Computed values

LaFeSi2 (Cmcm); DFT (PBEsol); lattice parameter along the a axis: 4.117 angstrom; cell length b: 16.93 angstrom; lattice parameter c: 4.015 angstrom; crystallographic density Dx: 5.953 g cm⁻³; mean nearest-neighbour distance: 2.498 angstrom
Ca2Au2Ga3Al (Cm), +3.6% uniaxial strain along [100]; DFT (PBEsol); average volume per atom: 20 Å^3/atom
Pb4SrTe5 (R-3m), ε_biax = +1.6% in the (0001) plane, all other strains zero; DFT (r2SCAN); conduction-band effective mass: 0.20 mₑ
Ga2Se2Te (I41md), (001) in-plane biaxial strain of -1.5%; hybrid DFT (HSE06); out-of-plane strain normal to (001): 0.781 %
LaHfP2 (R-3m); DFT (PBEsol) (remark: without LO-TO splitting); ω_max(Γ): 337 1/cm
Pb2Mg2SSe3 (P4mm), +3% biaxial strain in the (110) plane, other dimensions held; DFT-LDA; conduction-band effective mass: 0.62 mₑ
Cu3Ge (I4/mmm); DFT (r2SCAN); ΔHf: 0.0 eV atom⁻¹
full-Heusler TiRu2Si, +1% [110] uniaxial strain; DFT-LDA; DOS within ~0.2 eV of EF: 0.036 states/eV per atom
CsKNa2Mg4P4 (I4mm); DFT (r2SCAN); conduction-band effective mass: 0.24 mₑ
C3H6O (P21/c); r2SCAN+rVV10; conduction-band effective mass: 3.04 mₑ
CoRh2Pd2 (I4/mmm), on the lattice of CoPt2Pd2; PBEsol+DMFT; largest paramagnetic-state d-shell local moment at long times: 1.265 μB; maximum equal-time d-shell moment: 1.856 μB; mass enhancement m*/m: 2.074
Li2MnSiSe4 (I-42m), ε_biax = +2.25% in the (001) plane, all other strains zero; DFT (r2SCAN); conduction-band effective mass: 1.64 mₑ
Ta2Pd3Au4 (C2/m); r2SCAN+SOC (remark: doubtful: it includes the strain energy of another functional's geometry); ΔHf: -0.3 eV atom⁻¹
MnMoO4 (C2/c); rVV10 (remark: not the ground state); bulk modulus B0: 60 GPa
In3AlP3As (Pm), on the lattice of In3AlP3Sb; hybrid DFT (HSE06); calculated E_gap: 1.0 eV
ZnP2 (R3m), (11-20) in-plane biaxial strain of +0.5%; DFT-LDA; DOS within ~0.2 eV of EF: 0.323 states/eV per atom; average electron speed at the Fermi level: 9.466 10⁵ m/s; strain-induced change in total energy: 0.446 meV/atom; average in-plane normal stress (+ tensile, − compressive): 0.951 GPa
TiZrBi (P4/nmm); DFT (PBEsol); lowest Γ-point phonon frequency excluding acoustic modes (imaginary reported as negative): 30.74 1/cm
WMo (Cmm2), ε_biax = +3% in the (001) plane, all other strains zero; DFT (r2SCAN); mean nearest-neighbour distance: 2.765 angstrom; minimum first-shell distance around W: 2.761 angstrom; distance from W to its farthest first-shell neighbor: 2.824 angstrom
Sr4AuZn3 (Pmm2); DFT (r2SCAN); bulk modulus B0: 29 GPa
AgGa2S3Br (Cm), constrained to the AgGa2S3I lattice; PET-MAD-S 1.6 (machine-learned potential); Hill-averaged shear modulus GH: 16.45 GPa; VRH-averaged elastic modulus E: 41.93 GPa; Hill-averaged Poisson ratio: 0.275; polycrystalline longitudinal elastic wave velocity vl: 3.607 km s⁻¹; polycrystalline transverse sound velocity: 2.011 km s⁻¹; ΘD (elastic): 228.9 K
Ca4N2Se (Cmcm); DFT (PBEsol); ΔHf: -1.2 eV atom⁻¹
Ir4CuAl3 (Pmmm); DFT (PBEsol); ΘD (elastic): 400.3 K
VPd3 (P63/mmc), (0001) in-plane biaxial strain of +1.5%; DFT (PBEsol); lattice parameter along the a axis: 5.506 angstrom; lattice parameter c: 4.366 angstrom; crystallographic density Dx: 10.73 g cm⁻³; mean nearest-neighbour distance: 2.683 angstrom; minimum first-shell distance around Pd: 2.683 angstrom; distance from Pd to its farthest first-shell neighbor: 2.804 angstrom
IrRh2Fe3Pt2 (Fmmm), on the lattice of IrRh2Fe3Co2; PBEsol+DMFT; largest paramagnetic-state d-shell local moment at long times: 1.893 μB; maximum equal-time d-shell moment: 2.433 μB; mass enhancement m*/m: 2.778